First-principles data

Task: estimate the PBEsol result for AgAlSiSe4 (space group I-4).
Answer: bulk modulus B 38 GPa

Q: What does TM give for Sb6S2Se2Te5 (space group C2/m)?
A: The calculated energy band gap is 0.3 eV.

Q: What does r²SCAN give for Cr3Rh7 (space group C2/m) (remark: not the ground state)?
A: The E_form is -0.1 eV atom⁻¹.

Task: estimate the EAM (force field) result for PtTi7 (space group Fm-3m).
Answer: bulk modulus B 109 GPa

Task: estimate the r²SCAN result for Au4GeSb3 (space group Pm-3m).
Answer: cell volume per atom 22 Å³/atom

Q: What does PBEsol give for pentaniobium trisilicide (space group I4/mcm) (biaxially strained by -1.2% in the (110) plane)?
A: The electronic density of states near the Fermi level (within about 0.4 eV) is 0.425 states/eV per atom, the E_strained − E_unstrained is 5.934 meV per atom and the mean in-plane normal stress in the tension-positive convention is -5.121 GPa.

Task: estimate the HSE06 result for CoNi5 (space group P4/mmm) (biaxially strained by +1% in the (001) plane).
Answer: calculated energy band gap 0.0 eV

Task: estimate the MS-B86bl result for Cr3Ge (space group Pm-3n) ((111)-plane biaxial strain: -4.5%, cell clamped out of plane) (remark: doubtful: the average over energy may be far from the value at the Fermi level itself, and can even change the other way).
Answer: electronic density of states near the Fermi level (within about 0.2 eV) 0.644 states/eV per atom

Q: What does PBEsol give for CsScMnI6 (space group P312) (biaxially strained by +3% in the (0001) plane)?
A: The highest spin magnetic moment among all atomic sites is 4.326 μ_B, the magnetocrystalline anisotropy per atom (positive favours an easy axis over an easy plane) is 0.010 meV per atom, the magnetocrystalline anisotropy energy density (positive for an easy axis) is 0.036 MJ/m³, the orbital part of the moment on the most strongly magnetic element is 0.029 μ_B, the E_strained − E_unstrained is 4.827 meV per atom and the mean in-plane normal stress in the tension-positive convention is 0.579 GPa.

Q: What does DSH give for Ni2In-type strontium hydride?
A: The calculated smallest direct gap is 4.715 eV.

Task: estimate the WC result for Rb2LiCrH6 (space group P-3m1).
Answer: lowest zone-center optical phonon frequency (negative if imaginary) 54.79 cm-1

Q: What does optB88-vdW+SOC give for Ni4Ag (space group I4/m)?
A: The net magnetic moment μ is 0.4 μ_B/atom.

Q: What does MS-PBEl give for Fe6AlGaB (space group P-6) (FM spin arrangement)?
A: The net magnetic moment μ is 1.6 μ_B/atom.

Q: What does PBEsol+DMFT give for Fe2PdAl2B2 (space group Cmmm) (-1.6% biaxial strain in the (001) plane)?
A: The largest local d moment surviving at long times in the paramagnet is 0.671 μ_B, the highest instantaneous on-site magnetic moment of the d electrons is 1.767 μ_B and the quasiparticle mass enhancement is 2.053.

Q: What does SOGGA give for Zr4Ni (space group I4/mmm)?
A: The cell volume per atom is 19 Å³/atom.

Q: What does LDA give for C4H8N3O4P (space group P1) (at a pressure of 4.5 GPa) (remark: doubtful)?
A: The conduction-band effective mass is 1.99 m0.